Computed values

Crystal; Space group; Method; Wavenumber of the most intense infrared band calculated with HSE06 [1/cm]; IR intensity of the strongest mode (HSE06) [km/mol per formula unit]; HSE06 total integrated infrared absorption intensity per unit volume [km/mol per Å³]; Fraction of the total IR intensity in the strongest line (HSE06) [%]; HSE06 maximum zone-center phonon frequency without the non-analytical term correction [1/cm]
tetragonal Rb2FeGeO4; I-4, no. 82; HSE06 hybrid DFT; 708; 1419; 31.33; 34; 790